Simulation summary

With r²SCAN, we obtain for a (120)-oriented surface of tetragonal ordered Ba0.25Sr1.75GaNbO6 (space group No. 81) a surface energy of 1.24 J/m2.
With r²SCAN, we obtain for a (101)-oriented surface of tetragonal CuZn2Au3Si2Te8 (space group No. 81) a surface energy of 0.23 J/m2.
With r²SCAN+rVV10, we obtain for the (111) surface of NF3 (space group Pnma) a surface energy of 0.09 J/m2.
With r²SCAN+rVV10, we obtain for a (102)-oriented surface of monoclinic MgBe4S5 (space group No. 4) a surface energy of 0.72 J/m2.
With r²SCAN, we obtain for a (10-10)-oriented surface of hexagonal Nb3C2N (space group No. 194) a surface energy of 1.90 J/m2.
Calculations on the (111) surface of half-Heusler HfCoSb (space group F-43m) (no spin) with r²SCAN (remark: may be polar) yield a surface energy of 1.98 J/m2.
Calculations on a (100)-oriented surface of tetragonal Zn4Al2Te5 (space group No. 141) with r²SCAN+rVV10 yield a surface energy of 0.56 J/m2.
Calculations on a (110)-oriented surface of cubic CoIr2S4 (space group No. 227) with r²SCAN+rVV10 (remark: may be polar) yield a surface energy of 1.57 J/m2.